Calculated properties

Ca5LaMg6 (#71); r²SCAN (remark: metallic, and in good metals electrons carry most of the heat); B/G ratio: 1.75; longitudinal sound velocity: 4.76 km/s; transverse acoustic velocity: 2.71 km/s; average elastic wave velocity vm: 3.02 km/s; Debye temperature θD: 284 K; κL,min: 0.57 W m⁻¹ K⁻¹